| formula | symmetry | system | functional | remark | result |
|---|---|---|---|---|---|
| Sr$_2$Ba$_2$AsSe$_2$I | No. 10 | - | WC | doubtful: it includes the strain energy of another functional's geometry | formation energy per atom -1.73 eV atom⁻¹ |
| Ga$_2$InNSb$_2$ | No. 8 | - | HSE03 | - | average volume per atom 23.4 Å³/atom |
| ScGaAl2N4 | P2/m | - | MACE-MPA-0+D3(BJ) (machine-learned potential) | - | formation energy per atom -1.23 eV atom⁻¹ |
| HgCdZnAsI$_3$ | No. 6 | - | r2SCAN+D3(BJ) | doubtful | direction-averaged optical dielectric constant 5.913; n$_{avg}$ (long-wavelength limit, mean over directions) 2.432 |
| NbSi3C4 | Cm | - | DFT-r2SCAN | - | D$_{calc}$ 4.123 g cm⁻³; mean NN distance 1.914 Å; a-axis lattice constant 10.65 Å; b-axis length 3.131 Å; c lattice constant 5.523 Å; β (conventional cell) 99.77 deg |
| Mo$_4$Ta | No. 87 | +3.6% isotropic strain within the (001) plane | r2SCAN+SOC | - | DOS within ~0.2 eV of E$_F$ 0.492 states/eV per atom; strain energy 61.91 meV/atom; mean in-plane normal stress in the tension-positive convention 16.13 GPa |
| Au$_2$Pd$_3$V | No. 65 | keeping the TiPd$_3$Au$_2$ lattice | BEEF-vdW | - | net spin moment 0.34 μ_B/atom |
| NiGeF6 | R-3 | - | DFT-r2SCAN | - | average electron effective mass 2.96 m_0 |